Relaxed structures from a DFT study of S on C's site next to a vacancy of C in C (Fd-3m)

They can include metastable forms and reference structures, such as a clean host or a free molecule. Learned potentials proposed many of the starting structures, and made any amorphous part.

A periodic cell (C214S, charge -1, net moment 1 μB), relaxed in HSE06:
215
Lattice="0 0 10.6793 0 -10.6793 0 10.6793 0 0" pbc="T T T"
C 4.012 -6.682 0.347
C 0.444 -10.241 0.446
C 4.004 -10.232 0.442
C 7.564 -10.234 0.443
C 2.221 -8.457 0.441
C 9.333 -8.466 0.443
C 5.777 -8.447 0.437
C 0.422 -6.709 0.438
C 7.562 -6.674 0.442
C 5.788 -4.891 0.441
C 4.04 -3.092 0.438
C 7.571 -3.113 0.446
C 5.796 -1.323 0.443
C 9.35 -1.341 0.45
C 9.349 -4.9 0.45
C 0.473 -3.143 0.469
C 2.23 -1.34 0.45
S 2.67 -5.34 0.89
C 10.223 -9.356 1.336
C 3.109 -9.34 1.329
C 6.669 -9.339 1.33
C 1.3 -7.587 1.341
C 8.448 -7.566 1.333
C 4.866 -7.536 1.311
C 6.67 -5.779 1.329
C 10.231 -5.789 1.339
C 4.918 -3.97 1.341
C 8.457 -4.005 1.337
C 3.119 -2.222 1.339
C 6.686 -2.213 1.336
C 10.242 -2.232 1.343
C 1.335 -0.447 1.337
C 4.896 -0.438 1.333
C 8.455 -0.446 1.336
C 1.328 -3.998 1.433
C 2.223 -10.232 2.224
C 5.78 -10.225 2.221
C 9.337 -10.237 2.226
C 0.425 -8.472 2.225
C 3.988 -8.432 2.208
C 7.555 -8.449 2.221
C 2.127 -6.682 2.232
C 5.762 -6.658 2.208
C 9.338 -6.676 2.226
C 7.562 -4.892 2.224
C 4.012 -4.796 2.232
C 5.802 -3.095 2.225
C 9.342 -3.115 2.232
C 0.445 -1.333 2.232
C 4.006 -1.328 2.226
C 7.568 -1.328 2.226
C 0.422 -4.888 2.259
C 2.218 -3.092 2.259
C 1.327 -9.346 3.115
C 4.885 -9.329 3.105
C 8.447 -9.342 3.114
C 6.659 -7.555 3.105
C 10.223 -7.568 3.118
C 3.091 -7.536 3.086
C 1.3 -5.791 3.138
C 4.866 -5.761 3.086
C 8.448 -5.783 3.116
C 3.121 -3.97 3.138
C 6.677 -3.997 3.115
C 10.217 -4.004 3.134
C 1.335 -2.207 3.134
C 4.899 -2.214 3.118
C 8.454 -2.221 3.118
C 3.114 -0.438 3.116
C 6.672 -0.437 3.114
C 10.231 -0.444 3.118
C 0.442 -10.235 4.008
C 4.001 -10.225 4
C 7.561 -10.23 4.004
C 9.336 -8.455 4.005
C 2.217 -8.447 3.997
C 5.776 -8.445 3.996
C 0.425 -6.675 4.022
C 3.988 -6.658 3.982
C 7.555 -6.671 4
C 2.221 -4.89 4.007
C 5.777 -4.887 3.997
C 9.333 -4.893 4.016
C 0.441 -3.111 4.015
C 4.005 -3.095 4.022
C 7.565 -3.112 4.008
C 2.223 -1.323 4.016
C 5.785 -1.327 4.005
C 9.344 -1.334 4.009
C 3.11 -9.339 4.889
C 6.669 -9.339 4.889
C 10.23 -9.345 4.895
C 1.327 -7.565 4.896
C 4.885 -7.555 4.879
C 8.447 -7.563 4.892
C 3.109 -5.779 4.89
C 6.669 -5.78 4.889
C 10.223 -5.786 4.906
C 1.333 -4.003 4.901
C 4.895 -3.997 4.896
C 8.451 -4.004 4.901
C 3.116 -2.213 4.906
C 6.675 -2.221 4.895
C 10.234 -2.224 4.903
C 1.334 -0.442 4.901
C 4.894 -0.437 4.892
C 8.453 -0.443 4.896
C 2.223 -10.234 5.784
C 5.784 -10.23 5.78
C 9.343 -10.236 5.786
C 0.442 -8.458 5.785
C 7.561 -8.453 5.78
C 4.001 -8.449 5.775
C 2.223 -6.674 5.782
C 5.78 -6.671 5.775
C 9.337 -6.676 5.788
C 0.444 -4.896 5.791
C 4.004 -4.892 5.782
C 7.564 -4.893 5.784
C 2.226 -3.113 5.791
C 5.788 -3.112 5.785
C 9.347 -3.116 5.792
C 0.446 -1.337 5.792
C 4.006 -1.328 5.788
C 7.566 -1.334 5.786
C 1.334 -9.351 6.671
C 4.894 -9.342 6.667
C 8.453 -9.345 6.673
C 3.114 -7.566 6.668
C 6.672 -7.563 6.667
C 10.231 -7.568 6.674
C 1.335 -5.787 6.677
C 4.896 -5.783 6.668
C 8.455 -5.786 6.675
C 3.117 -4.005 6.677
C 6.682 -4.004 6.671
C 10.239 -4.008 6.684
C 1.338 -2.23 6.684
C 4.898 -2.221 6.674
C 8.458 -2.226 6.678
C 3.116 -0.446 6.675
C 6.676 -0.443 6.673
C 10.235 -0.449 6.678
C 0.446 -10.242 7.567
C 4.006 -10.237 7.557
C 7.566 -10.236 7.563
C 2.223 -8.466 7.553
C 5.785 -8.455 7.556
C 9.344 -8.459 7.564
C 0.445 -6.682 7.562
C 4.006 -6.676 7.558
C 7.568 -6.676 7.557
C 2.23 -4.9 7.569
C 5.796 -4.893 7.553
C 9.35 -4.9 7.57
C 0.455 -3.125 7.58
C 4.012 -3.115 7.562
C 7.572 -3.116 7.567
C 2.23 -1.341 7.57
C 5.789 -1.334 7.564
C 9.35 -1.34 7.569
C 3.116 -9.356 8.442
C 6.675 -9.345 8.45
C 1.335 -7.584 8.437
C 4.899 -7.568 8.443
C 6.686 -5.786 8.442
C 4.915 -4.004 8.437
C 10.234 -9.353 8.454
C 8.454 -7.568 8.451
C 3.119 -5.789 8.451
C 10.242 -5.793 8.462
C 1.351 -4.021 8.477
C 8.464 -4.008 8.459
C 3.123 -2.232 8.462
C 6.683 -2.224 8.454
C 10.243 -2.234 8.463
C 1.338 -0.455 8.459
C 4.898 -0.444 8.451
C 8.458 -0.449 8.455
C 2.226 -10.241 9.343
C 5.788 -10.235 9.341
C 9.347 -10.242 9.345
C 0.441 -8.465 9.34
C 4.005 -8.472 9.324
C 7.565 -8.458 9.341
C 2.218 -6.709 9.321
C 5.802 -6.675 9.324
C 9.342 -6.682 9.344
C 4.04 -4.888 9.321
C 7.571 -4.896 9.343
C 5.796 -3.111 9.34
C 4.012 -1.333 9.344
C 7.572 -1.337 9.345
C 0.473 -4.919 9.372
C 2.249 -3.143 9.373
C 9.36 -3.125 9.354
C 0.455 -1.351 9.354
C 1.333 -9.351 10.232
C 8.451 -9.351 10.233
C 4.895 -9.346 10.227
C 3.121 -7.587 10.199
C 6.677 -7.565 10.227
C 10.217 -7.584 10.234
C 1.328 -5.883 10.227
C 4.918 -5.791 10.199
C 8.457 -5.787 10.235
C 3.213 -3.998 10.227
C 6.681 -4.003 10.232
C 4.915 -2.207 10.234
C 8.464 -2.23 10.238
C 10.239 -0.455 10.238
C 3.117 -0.447 10.235
C 6.682 -0.442 10.233
C 10.257 -4.021 10.251
C 1.351 -2.247 10.251

A periodic cell (C214S), relaxed in HSE06:
215
Lattice="0 0 10.6793 0 -10.6793 0 10.6793 0 0" pbc="T T T"
C 3.985 -6.655 0.325
C 0.444 -10.242 0.447
C 4.004 -10.231 0.442
C 7.563 -10.233 0.442
C 2.22 -8.46 0.44
C 9.332 -8.467 0.443
C 5.769 -8.439 0.431
C 0.418 -6.719 0.441
C 7.562 -6.674 0.442
C 5.79 -4.89 0.44
C 4.049 -3.088 0.441
C 7.573 -3.114 0.447
C 5.797 -1.323 0.443
C 9.355 -1.346 0.45
C 9.35 -4.902 0.452
C 0.487 -3.156 0.467
C 2.232 -1.34 0.452
S 2.67 -5.34 0.89
C 10.222 -9.357 1.336
C 3.108 -9.339 1.328
C 6.664 -9.333 1.329
C 1.291 -7.592 1.338
C 8.447 -7.566 1.333
C 4.853 -7.523 1.312
C 6.669 -5.778 1.328
C 10.229 -5.79 1.34
C 4.922 -3.961 1.338
C 8.457 -4.005 1.338
C 3.12 -2.22 1.34
C 6.687 -2.212 1.336
C 10.25 -2.241 1.349
C 1.335 -0.448 1.338
C 4.896 -0.437 1.333
C 8.456 -0.447 1.337
C 1.355 -4.025 1.454
C 2.222 -10.231 2.224
C 5.778 -10.222 2.22
C 9.337 -10.238 2.226
C 0.422 -8.473 2.228
C 3.984 -8.426 2.203
C 7.552 -8.448 2.22
C 2.105 -6.655 2.205
C 5.756 -6.653 2.203
C 9.336 -6.677 2.227
C 7.562 -4.892 2.224
C 3.985 -4.775 2.205
C 5.804 -3.092 2.228
C 9.343 -3.115 2.234
C 0.446 -1.334 2.234
C 4.007 -1.327 2.227
C 7.568 -1.327 2.226
C 0.418 -4.891 2.269
C 2.221 -3.088 2.269
C 1.325 -9.346 3.114
C 4.883 -9.325 3.103
C 8.445 -9.342 3.113
C 6.656 -7.553 3.103
C 10.22 -7.569 3.119
C 3.092 -7.523 3.073
C 1.291 -5.788 3.142
C 4.853 -5.762 3.073
C 8.447 -5.783 3.116
C 3.119 -3.961 3.142
C 6.676 -3.995 3.114
C 10.215 -4.002 3.137
C 1.332 -2.206 3.137
C 4.9 -2.211 3.119
C 8.454 -2.221 3.119
C 3.113 -0.437 3.116
C 6.672 -0.435 3.113
C 10.23 -0.444 3.119
C 0.441 -10.235 4.009
C 4 -10.222 3.998
C 7.56 -10.229 4.003
C 9.334 -8.455 4.005
C 2.211 -8.439 3.989
C 5.774 -8.444 3.994
C 0.422 -6.678 4.023
C 3.983 -6.653 3.976
C 7.552 -6.67 3.998
C 2.22 -4.89 4.01
C 5.769 -4.881 3.989
C 9.332 -4.893 4.017
C 0.44 -3.11 4.018
C 4.008 -3.092 4.023
C 7.565 -3.111 4.009
C 2.223 -1.323 4.017
C 5.786 -1.324 4.005
C 9.343 -1.334 4.01
C 3.11 -9.333 4.883
C 6.668 -9.338 4.888
C 10.229 -9.346 4.896
C 1.325 -7.564 4.896
C 4.883 -7.553 4.875
C 8.445 -7.563 4.892
C 3.108 -5.778 4.889
C 6.664 -5.779 4.883
C 10.222 -5.786 4.907
C 1.332 -4.002 4.903
C 4.894 -3.995 4.896
C 8.451 -4.003 4.902
C 3.116 -2.212 4.907
C 6.676 -2.219 4.896
C 10.233 -2.224 4.905
C 1.333 -0.442 4.902
C 4.893 -0.435 4.892
C 8.452 -0.443 4.896
C 2.222 -10.233 5.783
C 5.783 -10.229 5.779
C 9.343 -10.236 5.786
C 0.441 -8.459 5.785
C 7.56 -8.453 5.779
C 4 -8.448 5.772
C 2.222 -6.674 5.781
C 5.778 -6.67 5.772
C 9.337 -6.676 5.788
C 0.444 -4.897 5.792
C 4.004 -4.892 5.781
C 7.563 -4.892 5.783
C 2.227 -3.114 5.792
C 5.789 -3.111 5.785
C 9.347 -3.116 5.794
C 0.446 -1.338 5.794
C 4.006 -1.327 5.788
C 7.567 -1.333 5.786
C 1.333 -9.352 6.671
C 4.893 -9.342 6.664
C 8.452 -9.346 6.672
C 3.113 -7.566 6.666
C 6.672 -7.563 6.664
C 10.23 -7.569 6.674
C 1.335 -5.788 6.677
C 4.896 -5.783 6.666
C 8.456 -5.787 6.676
C 3.118 -4.005 6.677
C 6.682 -4.003 6.671
C 10.241 -4.009 6.687
C 1.34 -2.232 6.687
C 4.899 -2.221 6.674
C 8.459 -2.226 6.679
C 3.117 -0.447 6.676
C 6.676 -0.443 6.672
C 10.236 -0.45 6.679
C 0.446 -10.244 7.567
C 4.006 -10.238 7.557
C 7.567 -10.236 7.563
C 2.223 -8.467 7.552
C 5.786 -8.455 7.553
C 9.343 -8.46 7.563
C 0.446 -6.684 7.563
C 4.007 -6.677 7.556
C 7.568 -6.676 7.557
C 2.232 -4.902 7.569
C 5.797 -4.893 7.552
C 9.355 -4.9 7.575
C 0.457 -3.127 7.583
C 4.014 -3.115 7.563
C 7.574 -3.116 7.567
C 2.23 -1.346 7.575
C 5.79 -1.334 7.563
C 9.351 -1.341 7.571
C 3.116 -9.357 8.442
C 6.676 -9.346 8.449
C 1.332 -7.587 8.435
C 4.9 -7.569 8.44
C 8.454 -7.569 8.45
C 3.12 -5.79 8.449
C 6.687 -5.786 8.442
C 4.917 -4.002 8.435
C 4.899 -0.444 8.45
C 10.233 -9.355 8.453
C 10.25 -5.799 8.47
C 1.356 -4.026 8.483
C 8.467 -4.009 8.461
C 3.129 -2.241 8.47
C 6.685 -2.224 8.453
C 10.245 -2.236 8.465
C 1.34 -0.458 8.461
C 8.459 -0.45 8.455
C 2.227 -10.242 9.343
C 5.789 -10.235 9.34
C 9.347 -10.244 9.346
C 0.44 -8.468 9.339
C 4.008 -8.473 9.321
C 7.565 -8.459 9.34
C 2.221 -6.719 9.317
C 5.804 -6.678 9.321
C 9.343 -6.684 9.345
C 4.049 -4.891 9.317
C 7.573 -4.897 9.343
C 5.799 -3.11 9.339
C 4.014 -1.334 9.345
C 7.574 -1.338 9.346
C 0.487 -4.917 9.386
C 2.247 -3.156 9.386
C 9.363 -3.127 9.356
C 0.457 -1.354 9.356
C 1.332 -9.353 10.231
C 8.451 -9.352 10.232
C 4.894 -9.346 10.225
C 3.119 -7.592 10.19
C 6.676 -7.564 10.225
C 10.215 -7.587 10.231
C 4.922 -5.788 10.19
C 8.457 -5.788 10.235
C 6.683 -4.002 10.231
C 4.917 -2.206 10.231
C 8.467 -2.232 10.239
C 10.241 -0.458 10.239
C 3.118 -0.448 10.235
C 6.682 -0.442 10.232
C 1.355 -5.904 10.254
C 3.234 -4.025 10.254
C 10.263 -4.026 10.255
C 1.356 -2.253 10.255

A periodic cell (C214S), relaxed in HSE06:
215
Lattice="0 0 10.6793 0 -10.6793 0 10.6793 0 0" pbc="T T T"
C 3.985 -6.654 0.325
C 0.444 -10.242 0.446
C 4.004 -10.231 0.441
C 7.563 -10.232 0.441
C 2.22 -8.46 0.439
C 9.332 -8.467 0.443
C 5.769 -8.439 0.43
C 0.418 -6.718 0.44
C 7.562 -6.674 0.441
C 5.79 -4.889 0.439
C 4.049 -3.087 0.44
C 7.572 -3.113 0.446
C 5.797 -1.323 0.443
C 9.355 -1.346 0.449
C 9.35 -4.902 0.451
C 0.487 -3.156 0.466
C 2.232 -1.34 0.451
S 2.67 -5.34 0.889
C 10.222 -9.357 1.335
C 3.108 -9.339 1.327
C 6.664 -9.333 1.329
C 1.291 -7.592 1.338
C 8.446 -7.566 1.332
C 4.853 -7.523 1.312
C 6.669 -5.778 1.327
C 10.229 -5.79 1.339
C 4.922 -3.961 1.338
C 8.457 -4.005 1.337
C 3.12 -2.219 1.339
C 6.687 -2.212 1.335
C 10.25 -2.241 1.348
C 1.335 -0.448 1.337
C 4.896 -0.437 1.332
C 8.456 -0.447 1.337
C 1.355 -4.025 1.453
C 2.222 -10.231 2.223
C 5.778 -10.222 2.219
C 9.337 -10.237 2.226
C 0.422 -8.473 2.227
C 3.983 -8.426 2.203
C 7.552 -8.448 2.219
C 2.105 -6.654 2.204
C 5.756 -6.653 2.203
C 9.336 -6.677 2.227
C 7.562 -4.891 2.223
C 3.985 -4.775 2.204
C 5.804 -3.092 2.227
C 9.343 -3.115 2.233
C 0.446 -1.334 2.233
C 4.007 -1.326 2.227
C 7.568 -1.327 2.226
C 0.418 -4.891 2.268
C 2.221 -3.087 2.268
C 1.325 -9.346 3.113
C 4.883 -9.325 3.102
C 8.445 -9.342 3.112
C 6.655 -7.553 3.102
C 10.22 -7.569 3.119
C 3.092 -7.523 3.072
C 1.291 -5.788 3.141
C 4.853 -5.762 3.072
C 8.446 -5.783 3.115
C 3.119 -3.961 3.141
C 6.676 -3.995 3.113
C 10.215 -4.002 3.137
C 1.332 -2.206 3.137
C 4.9 -2.211 3.119
C 8.454 -2.22 3.118
C 3.113 -0.437 3.115
C 6.672 -0.435 3.112
C 10.23 -0.444 3.118
C 0.441 -10.235 4.008
C 4 -10.222 3.997
C 7.56 -10.229 4.003
C 9.334 -8.455 4.005
C 2.211 -8.439 3.988
C 5.774 -8.443 3.993
C 0.422 -6.677 4.023
C 3.983 -6.653 3.975
C 7.552 -6.67 3.997
C 2.22 -4.889 4.009
C 5.769 -4.881 3.988
C 9.332 -4.893 4.016
C 0.44 -3.11 4.018
C 4.008 -3.092 4.023
C 7.565 -3.111 4.008
C 2.223 -1.323 4.016
C 5.786 -1.324 4.005
C 9.343 -1.334 4.009
C 3.11 -9.333 4.883
C 6.668 -9.338 4.887
C 10.229 -9.345 4.895
C 1.325 -7.564 4.895
C 4.883 -7.553 4.875
C 8.445 -7.563 4.891
C 3.108 -5.778 4.889
C 6.664 -5.779 4.883
C 10.222 -5.786 4.906
C 1.332 -4.002 4.902
C 4.894 -3.995 4.895
C 8.451 -4.003 4.901
C 3.116 -2.212 4.906
C 6.676 -2.219 4.895
C 10.233 -2.224 4.905
C 1.333 -0.442 4.901
C 4.893 -0.435 4.891
C 8.452 -0.443 4.895
C 2.222 -10.232 5.782
C 5.783 -10.229 5.779
C 9.343 -10.236 5.786
C 0.441 -8.459 5.784
C 7.56 -8.453 5.779
C 4 -8.448 5.771
C 2.222 -6.674 5.781
C 5.778 -6.67 5.771
C 9.337 -6.676 5.787
C 0.444 -4.897 5.792
C 4.004 -4.891 5.781
C 7.563 -4.892 5.782
C 2.227 -3.113 5.792
C 5.789 -3.111 5.784
C 9.347 -3.116 5.794
C 0.446 -1.338 5.794
C 4.006 -1.327 5.787
C 7.567 -1.333 5.786
C 1.333 -9.352 6.67
C 4.893 -9.342 6.664
C 8.452 -9.346 6.672
C 3.113 -7.566 6.666
C 6.672 -7.563 6.664
C 10.23 -7.569 6.673
C 1.335 -5.788 6.677
C 4.896 -5.783 6.666
C 8.456 -5.787 6.675
C 3.118 -4.005 6.677
C 6.682 -4.003 6.67
C 10.241 -4.009 6.686
C 1.339 -2.232 6.686
C 4.899 -2.22 6.673
C 8.459 -2.226 6.679
C 3.117 -0.447 6.675
C 6.676 -0.443 6.672
C 10.236 -0.45 6.679
C 0.446 -10.244 7.566
C 4.006 -10.237 7.556
C 7.567 -10.236 7.562
C 2.223 -8.467 7.551
C 5.786 -8.455 7.553
C 9.343 -8.46 7.562
C 0.446 -6.684 7.562
C 4.007 -6.677 7.555
C 7.568 -6.676 7.556
C 2.232 -4.902 7.569
C 5.797 -4.893 7.551
C 9.355 -4.9 7.575
C 0.457 -3.127 7.583
C 4.014 -3.115 7.562
C 7.574 -3.116 7.566
C 2.23 -1.346 7.575
C 5.79 -1.334 7.562
C 9.351 -1.341 7.57
C 3.116 -9.357 8.441
C 6.676 -9.345 8.448
C 1.332 -7.587 8.435
C 4.9 -7.569 8.44
C 8.454 -7.569 8.449
C 3.12 -5.79 8.448
C 6.687 -5.786 8.441
C 4.917 -4.002 8.435
C 4.899 -0.444 8.449
C 10.233 -9.355 8.453
C 10.25 -5.799 8.469
C 1.356 -4.026 8.482
C 8.467 -4.009 8.46
C 3.129 -2.241 8.469
C 6.685 -2.224 8.453
C 10.245 -2.236 8.464
C 1.339 -0.458 8.46
C 8.459 -0.45 8.455
C 2.227 -10.242 9.342
C 5.789 -10.235 9.339
C 9.347 -10.244 9.345
C 0.44 -8.468 9.339
C 4.008 -8.473 9.321
C 7.565 -8.459 9.339
C 2.221 -6.718 9.316
C 5.804 -6.677 9.321
C 9.343 -6.684 9.344
C 4.049 -4.891 9.316
C 7.572 -4.897 9.342
C 5.799 -3.11 9.339
C 4.014 -1.334 9.344
C 7.574 -1.338 9.345
C 0.487 -4.917 9.385
C 2.247 -3.156 9.385
C 9.363 -3.127 9.355
C 0.457 -1.354 9.355
C 1.332 -9.353 10.231
C 8.451 -9.352 10.232
C 4.894 -9.346 10.224
C 3.119 -7.592 10.189
C 6.676 -7.564 10.224
C 10.215 -7.587 10.23
C 4.922 -5.788 10.189
C 8.457 -5.788 10.234
C 6.683 -4.002 10.231
C 4.917 -2.206 10.23
C 8.467 -2.232 10.238
C 10.241 -0.458 10.238
C 3.118 -0.448 10.234
C 6.682 -0.442 10.232
C 1.355 -5.904 10.253
C 3.234 -4.025 10.253
C 10.263 -4.026 10.255
C 1.356 -2.253 10.255

A periodic cell (C214S, charge -2), relaxed in HSE06:
215
Lattice="0 0 10.6793 0 -10.6793 0 10.6793 0 0" pbc="T T T"
C 0.444 -10.239 0.445
C 4.004 -10.233 0.443
C 7.565 -10.235 0.443
C 2.222 -8.454 0.441
C 5.785 -8.455 0.442
C 9.334 -8.465 0.442
C 0.427 -6.699 0.435
C 4.036 -6.706 0.367
C 7.563 -6.674 0.443
C 5.785 -4.892 0.441
C 9.349 -4.898 0.447
C 4.029 -3.097 0.435
C 7.569 -3.114 0.445
C 2.228 -1.339 0.447
C 5.795 -1.324 0.442
C 9.345 -1.335 0.449
C 0.46 -3.13 0.469
S 2.67 -5.34 0.889
C 10.224 -9.355 1.336
C 3.111 -9.34 1.331
C 6.674 -9.344 1.329
C 1.311 -7.582 1.343
C 8.45 -7.566 1.333
C 4.879 -7.549 1.309
C 6.67 -5.781 1.331
C 10.234 -5.787 1.337
C 4.912 -3.981 1.343
C 8.456 -4.005 1.335
C 3.118 -2.225 1.337
C 6.685 -2.214 1.336
C 10.234 -2.224 1.336
C 1.335 -0.447 1.335
C 4.896 -0.44 1.333
C 8.454 -0.444 1.335
C 1.304 -3.973 1.411
C 2.223 -10.233 2.223
C 5.782 -10.228 2.222
C 9.338 -10.237 2.224
C 0.429 -8.47 2.222
C 7.558 -8.451 2.222
C 3.993 -8.438 2.212
C 5.768 -6.663 2.212
C 9.34 -6.675 2.224
C 0.427 -4.885 2.248
C 7.563 -4.893 2.223
C 2.215 -3.097 2.248
C 5.8 -3.098 2.222
C 9.342 -3.114 2.229
C 0.444 -1.332 2.229
C 4.005 -1.331 2.224
C 7.567 -1.329 2.224
C 2.148 -6.706 2.255
C 4.036 -4.818 2.255
C 1.33 -9.347 3.115
C 4.887 -9.332 3.106
C 8.449 -9.343 3.113
C 6.663 -7.557 3.106
C 10.227 -7.567 3.116
C 3.09 -7.549 3.098
C 1.311 -5.794 3.132
C 4.879 -5.76 3.098
C 8.45 -5.784 3.115
C 3.124 -3.981 3.132
C 6.677 -3.999 3.115
C 10.219 -4.007 3.13
C 1.337 -2.209 3.13
C 4.897 -2.217 3.116
C 8.454 -2.222 3.116
C 3.114 -0.44 3.115
C 6.673 -0.439 3.113
C 10.232 -0.444 3.116
C 0.443 -10.235 4.006
C 4.002 -10.228 4.001
C 7.561 -10.231 4.003
C 2.222 -8.455 4.004
C 9.339 -8.454 4.004
C 5.778 -8.448 3.997
C 0.429 -6.672 4.02
C 3.993 -6.663 3.987
C 7.558 -6.672 4.001
C 2.222 -4.892 4.004
C 5.785 -4.892 4.004
C 9.334 -4.893 4.014
C 0.442 -3.112 4.011
C 4.002 -3.098 4.02
C 7.565 -3.112 4.006
C 2.223 -1.324 4.014
C 5.785 -1.329 4.004
C 9.344 -1.335 4.007
C 3.11 -9.344 4.893
C 6.671 -9.34 4.89
C 10.232 -9.345 4.894
C 1.33 -7.565 4.896
C 4.887 -7.557 4.882
C 8.449 -7.564 4.892
C 3.111 -5.781 4.889
C 6.674 -5.78 4.893
C 10.224 -5.786 4.904
C 1.334 -4.004 4.898
C 4.895 -3.999 4.896
C 8.451 -4.004 4.9
C 3.116 -2.214 4.904
C 6.675 -2.222 4.894
C 10.234 -2.225 4.899
C 1.334 -0.442 4.9
C 4.894 -0.439 4.892
C 8.453 -0.444 4.894
C 2.224 -10.235 5.784
C 5.784 -10.231 5.781
C 9.344 -10.235 5.785
C 0.443 -8.457 5.784
C 4.002 -8.451 5.777
C 7.561 -8.454 5.781
C 2.223 -6.674 5.782
C 5.782 -6.672 5.777
C 9.338 -6.675 5.787
C 0.444 -4.895 5.789
C 4.004 -4.893 5.782
C 7.565 -4.894 5.784
C 2.226 -3.114 5.789
C 5.787 -3.112 5.784
C 9.346 -3.115 5.789
C 0.446 -1.337 5.789
C 4.005 -1.329 5.787
C 7.566 -1.334 5.785
C 1.334 -9.35 6.671
C 4.894 -9.343 6.668
C 8.453 -9.345 6.673
C 3.114 -7.566 6.669
C 6.673 -7.564 6.668
C 10.232 -7.567 6.673
C 1.335 -5.786 6.675
C 4.896 -5.784 6.669
C 8.454 -5.785 6.673
C 3.116 -4.005 6.675
C 6.681 -4.004 6.671
C 10.237 -4.007 6.68
C 1.337 -2.228 6.68
C 4.897 -2.222 6.673
C 8.457 -2.226 6.677
C 3.115 -0.444 6.673
C 6.675 -0.444 6.673
C 10.235 -0.448 6.677
C 0.446 -10.24 7.565
C 4.005 -10.237 7.558
C 7.566 -10.235 7.563
C 2.223 -8.465 7.553
C 5.785 -8.454 7.558
C 9.344 -8.457 7.563
C 0.444 -6.68 7.561
C 4.005 -6.675 7.559
C 7.567 -6.675 7.558
C 2.228 -4.898 7.568
C 5.795 -4.893 7.553
C 9.345 -4.899 7.564
C 0.453 -3.123 7.575
C 4.01 -3.114 7.561
C 7.57 -3.115 7.565
C 2.229 -1.335 7.564
C 5.787 -1.335 7.563
C 9.348 -1.339 7.568
C 3.116 -9.355 8.443
C 1.337 -7.581 8.438
C 4.897 -7.567 8.446
C 6.685 -5.786 8.443
C 4.911 -4.007 8.438
C 10.234 -9.35 8.453
C 6.675 -9.345 8.451
C 8.454 -7.567 8.451
C 3.118 -5.787 8.453
C 10.234 -5.787 8.453
C 1.346 -4.016 8.47
C 8.461 -4.007 8.457
C 3.117 -2.224 8.453
C 6.68 -2.225 8.453
C 10.241 -2.232 8.46
C 1.337 -0.452 8.457
C 4.897 -0.444 8.451
C 8.457 -0.448 8.454
C 2.226 -10.239 9.342
C 5.787 -10.235 9.341
C 9.346 -10.24 9.344
C 0.442 -8.462 9.341
C 4.002 -8.47 9.327
C 7.565 -8.457 9.341
C 2.215 -6.699 9.326
C 5.8 -6.672 9.327
C 9.342 -6.68 9.343
C 4.029 -4.885 9.326
C 7.569 -4.895 9.342
C 5.792 -3.112 9.341
C 4.01 -1.332 9.343
C 7.57 -1.337 9.344
C 0.46 -4.919 9.359
C 2.249 -3.13 9.359
C 9.356 -3.123 9.351
C 0.453 -1.347 9.351
C 8.451 -9.35 10.233
C 1.334 -9.349 10.233
C 4.895 -9.347 10.228
C 3.124 -7.582 10.209
C 6.677 -7.565 10.228
C 10.219 -7.581 10.236
C 1.304 -5.861 10.202
C 4.912 -5.794 10.209
C 8.456 -5.786 10.234
C 3.191 -3.973 10.202
C 6.679 -4.004 10.233
C 10.251 -4.016 10.245
C 1.346 -2.241 10.245
C 4.911 -2.209 10.236
C 8.461 -2.228 10.236
C 10.237 -0.452 10.236
C 3.116 -0.447 10.234
C 6.681 -0.442 10.233
